Calculated properties

Compound	Symmetry	System	Theory	Calculated energy band gap [eV]	observed
C1 Mg1 Zn1	F-43m	-	r2SCAN0	2.3	-
Ba2 O6 Sr1 W1	C2/m	-	HSE06	4.3	-
TlAlPAs	Pmm2	-	GW (G0W0@HSE06)	0.8	-
Se3 Sn1 Te5 Ti3	P3m1	on the lattice of Ti3VSe3Te5	HSE06	0.0	-
CaTiF5	C2/c	-	r2SCAN+D3(BJ)	1.0	-
Ge2 Pt1 Zr1	P4/nmm	-	SCAN	0.0	-
carbon diselenide	P4<sub>2</sub>/mnm	at 4 GPa	HSE06+D3	2.0	-
O6 Te1 W1	Cmmm	-	PBE0@PBE	3.6	-
Li1 Na1 Ru2 S6	C2	-	revTPSS	0.5	-
Co3Au3In2	Pm	-	HSE06	0.0	-
delafossite silver indium oxide	-	-	HSE06	1.6	band gap = 2.0 eV
Lu3CuO6	P-1	+3% uniaxial strain along [010]	HSE06	1.9	-